1. SrZn(CO3)2 (P-4n2), species: CO2, start: crystal: r2SCAN (remark: the crystal is unstable) CO$_{2}$ release energy 0.22 eV per molecule